Computed values

At the r²SCAN level, hafnium zirconium titanium nitride (HfZrTiN<sub>3</sub>) (P3m1) (biaxial ε<sub>∥</sub> = -1.6%, (0001) plane) shows a strain normal to the (0001) plane of 1.185 %.
At the PBE level, YSeH (P-6m2) (biaxial ε<sub>∥</sub> = +0.5%, (0001) plane) shows a strain normal to the (0001) plane of -0.188 %.
According to r²SCAN, TiMo4Cr3N8 (P3m1) (-1.5% biaxial strain in the (0001) plane) has a strain normal to the (0001) plane of 0.812 %.
At the PBE level, ordered Cd<sub>0.5</sub>Zn<sub>0.5</sub>Te (P3m1) (biaxial ε<sub>∥</sub> = +0.5%, (0001) plane) shows a strain normal to the (0001) plane of -0.298 %.